* AlGa3SeS5 in Cm, #8: DFT-r2SCAN avg. distance from S to its 2 NNs 2.290 Å